## ClCoF in P2<sub>1</sub>/m, isolated sheet, 1 layer
r²SCAN results
direction-averaged hole mass m<sub>h</sub> (harmonic mean): 5.260 m0
maximum local spin moment: 2.634 Bohr magnetons